Computed values

Crystal & Symmetry & System & Method & Result \\
\hline
Cu3AuIn4Te8 & P1, No. 1 & - & HSE06 hybrid DFT & calculated SOC-corrected band gap 0.55 eV \\
Sc5Zn2Sb & I4/mcm, No. 140 & - & r2SCAN+rVV10 & mass density 4.73 g/cm^3; ΔE vs. competing phases 15 meV per atom; cohesive energy per atom 3.94 eV per atom; Fermi-level density of states 0.70 per eV per atom \\
La2CuAl7 & I4/mmm, No. 139 & - & r2SCAN meta-GGA & average volume per atom 20.4 Å^3/atom \\
NiAs-type CuSn & - & (11-22) facet & RPBE & RPBE adsorption energy of N 1.31 eV \\
ordered Mg0.75Cd0.25O & P-43m, No. 215 & - & r2SCAN+rVV10 & average volume per atom 12.8 Å^3/atom \\
barium chromate(VI) (BaCrO4) & Pnma, No. 62 & - & r2SCAN+rVV10 & degree of elongation of the equilibrium particle shape 1.02; degree of flatness of the equilibrium particle shape 1.05; fraction of the Wulff shape covered by the predominant {hkl} family 36 %; weighted surface energy of the Wulff shape 0.54 J m-2; formation energy of a 5-nanometer particle -2.569 eV per atom; sphericity of the equilibrium crystal shape 0.911 \\
MgAg4In & C2/m, No. 12 & - & r2SCAN meta-GGA & mass density 8.68 g/cm^3; ΔE vs. competing phases 7 meV per atom; cohesive energy per atom 2.70 eV per atom; Fermi-level density of states 0.25 per eV per atom \\
Mg4GeN4 & P-1, No. 2 & - & HSE06 hybrid DFT & calculated energy band gap 2.70 eV \\